Calculated properties

Compound  Space group  Case  Method  Remark  Result
barium trimolybdate  P21/c, monoclinic  V_Ba defect, under the most favorable growth conditions for the defect  r²SCAN with HSE06 band edges  -  formation energy with Fermi level in mid gap 2.82 eV
Zn2OS(110) slab  I-42d, tetragonal  outermost layer Zn, subsurface OS, from the bulk band edges  HSE06  -  ionization potential 6.7 eV
chalcopyrite cadmium tin diarsenide  -  Sn_Cd defect, under the most favorable growth conditions for the defect  r²SCAN+rVV10 with HSE06 band edges  further charges may be stable  formation energy with Fermi level in mid gap -0.01 eV
Y3VO5(OH)3(001) slab  P21/m, monoclinic  outermost layer 2 O, subsurface 3 H  r²SCAN+U  -  moment within spheres of topmost atoms (V) 0.70 μB
Pr6N3S4Br  Pnma  (101) surface, ending in Pr over Pr2NS2Br  r²SCAN  4f levels left out  tensile surface stress averaged over directions 0.6 N/m
TiRu3O8  Immm, orthorhombic  dilute B_O defect  r²SCAN  with a chemical potential of -1.79 eV for the replaced atom  heat of solution from its element 1.88 eV
BaZn2P2  I4/mmm  (103) surface, ending in Zn over P  r²SCAN  -  calculated gap at face 0.14 eV
ZnCoPdO4(110) slab  Imma, orthorhombic  outermost layer Zn, subsurface CoPdO4, from the bulk band edges  r²SCAN  -  electron affinity 4.6 eV